Calculated properties

crystal, symmetry, system, functional, remark, result, lab value
orthorhombic CdPb2S3, "Cmcm, orthorhombic", -, mBJ, -, computed smallest direct gap 1.659 eV, -
orthorhombic BeHF, "I212121, orthorhombic", -2% biaxial strain parallel to (100), r²SCANh, -, computed smallest direct gap 7.935 eV, -
tetragonal Ga2InP2As, "I-4m2, tetragonal", under 0.5 GPa pressure, HSE, -, computed smallest direct gap 1.644 eV, -
orthorhombic CsH2I, "Pmmn, orthorhombic", +0.8% biaxial strain parallel to (001), evGW@r²SCAN, doubtful: the differences between the cells may be largely numerical noise or rounding, computed smallest direct gap 8.057 eV, -
tetragonal Al2HgSe4, "P-42m, tetragonal", -, r²SCAN, -, computed smallest direct gap 1.516 eV, -
rhombohedral calcium hexafluorotitanate, "R-3, rhombohedral", -, HSEsol, -, computed smallest direct gap 7.000 eV, -
RbLaF4, P4/mmm, -, WC, -, computed smallest direct gap 6.350 eV, -
MgHfN2, P3m1, -, HSE, -, computed smallest direct gap 4.441 eV, -
monoclinic NiMg2N2, "C2/m, monoclinic", -1.5% biaxial strain parallel to (001), HSE, doubtful, computed smallest direct gap 0.948 eV, -
tetragonal AgCs5Cl4, "I4/mmm, tetragonal", "uniaxial strain ∥ [001]: +1.6%, transverse dimensions constant", r²SCAN, -, computed smallest direct gap 1.690 eV, -
tetragonal PdNaCsH2, "I4mm, tetragonal", "(001) in-plane biaxial strain of +1.5%, no out-of-plane cell relaxation", r²SCAN, -, computed smallest direct gap 1.194 eV, -
Ca3Cu2Zn2P4, P-3m1, -3% uniaxial strain along [0001], GGA-PBEsol, doubtful: the gap is so narrow that the bands may be crossed or inverted, computed smallest direct gap 0.190 eV, -
tetragonal ordered MgS0.25Se0.5Te0.25, "P-4m2, tetragonal", -, MN12-SX, -, computed smallest direct gap 3.021 eV, -
Na2CuGaF6, C2/m, on the lattice of Ag2CuGaF6, HSE, -, computed smallest direct gap 4.379 eV, -
hexagonal boron triiodide, "P63/m, hexagonal", under 6 GPa pressure, TM, -, computed smallest direct gap 2.038 eV, -
tetragonal CrLu2O6, "I-42m, tetragonal", -, DSH, -, computed smallest direct gap 5.111 eV, -
cubic Ag3SbO4, "P-43n, cubic", under uniaxial strain of +1% in the [110] direction, HSE12, doubtful, computed smallest direct gap 1.315 eV, -
tetragonal CaCsP, "P4/nmm, tetragonal", under 8 GPa pressure, LDA, -, computed smallest direct gap 1.064 eV, -
orthorhombic CuLa2AsS5, "Ima2, orthorhombic", -, HISS, -, computed smallest direct gap 2.997 eV; hole mass (harmonic mean over directions) 1.166 m_e, -
orthorhombic zinc orthotitanate, "Pbam, orthorhombic", with the lattice vectors of Zn2HfO4, MS1, -, computed smallest direct gap 2.584 eV, "unstrained Zn2TiO4 (cubic inverse spinel, Fd-3m): optical gap = 3.44 eV (direct Tauc plot, phase assigned within multiphase powder, diffuse reflectance Tauc plot)"
tetragonal ordered GaAs0.5Sb0.5, "P-4m2, tetragonal", +0.75% biaxial strain parallel to (001), HSE, -, computed smallest direct gap 0.774 eV, "unstrained GaAs0.5Sb0.5 (alloy, F-43m): band gap = 0.81 eV"
hexagonal lithium iodate, -, +0.8% biaxial strain parallel to (0001), M06-2X, -, computed smallest direct gap 8.501 eV, -
trigonal magnesium carbonate, "P321, trigonal", under uniaxial strain of -1% in the [0001] direction, evGW0@r²SCAN, -, computed smallest direct gap 9.064 eV, -
Cs2TiBr5I, I4mm, +0.5% biaxial strain in the (110) plane, r²SCANh+SOC, -, "computed smallest direct gap 1.917 eV; energy relative to the unstrained cell 0.095 meV/atom; mean in-plane stress, positive in tension 0.081 GPa", -
tetragonal CdAgAsS4, "I-4, tetragonal", with the lattice vectors of AgZnAsS4, GW (G₀W₀@r²SCAN), -, computed smallest direct gap 2.784 eV, -
monoclinic BiLaNa2S4, "P2/m, monoclinic", -, optB86b-vdW, -, computed smallest direct gap 2.168 eV, -
AuIrTe2, R-3m, -, TPSSh, -, computed smallest direct gap 1.755 eV, -
trigonal NaKTeBr6, "P312, trigonal", "uniaxial strain ∥ [11-20]: +1%, transverse dimensions constant", B3PW91, -, computed smallest direct gap 3.734 eV, -
hexagonal GaInZn4O7, "P63/mmc, hexagonal", -2.4% biaxial strain parallel to (0001), DD-r²SCANH, -, computed smallest direct gap 3.764 eV, -
orthorhombic ordered In0.8Al0.2P0.8As0.2, "Imm2, orthorhombic", -, HSE, -, computed smallest direct gap 1.480 eV; hole mass (harmonic mean over directions) 0.204 m_e, -
GaN, R3m, -, N12, -, computed smallest direct gap 2.039 eV, GaN (P63mc): band gap = 3.36 eV (bulk)
InAl2P3, I-4m2, -, HSE, -, computed smallest direct gap 2.540 eV, -